Crystal  System  Method  Total spin population on the C atoms [electrons]  Total spin population on the F atoms [electrons]  Total spin population on the Si atoms [electrons]  Total spin population on the Ti atoms [electrons]
4H-carborundum  F incorporated on the C sublattice complexed with Ti incorporated on the Si sublattice, 4H phase, S = 1/2 center at the Si h site and C k site, net charge 0 e, local symmetry close to Cs  DD-PBE0 on HSE06 geometries  0.15  0.06  0.28  0.51